Computed values

We ran DD-PBE0 on HSE06 geometries on a complex of a Ta atom occupying a Hf lattice site and an interstitial H atom in m-hafnium(IV) oxide (charge +1, spin 1/2, about C1 symmetry, nucleus: Hf with 7 O at 2.04 to 2.24 Å, 3.53 Å from the atom with the most spin) (remark: this charge is never the stable one) and found that its Voronoi spin population of the atom is 0.005 electrons.
We ran r²SCAN on HSE06 geometries on a complex of a F atom occupying a C lattice site and a P atom occupying a C lattice site in 4H-carborundum (4H polytype, charge +1, spin 1/2, on the quasi-cubic site of C and the quasi-cubic site of C, about C1 symmetry, nucleus: Si with 2 C at 1.86 to 1.89 Å, 1 P at 2.24 Å and 1 Si at 2.48 Å, 3.19 Å from the atom with the most spin) and found that its Voronoi spin population of the atom is 0.075 electrons.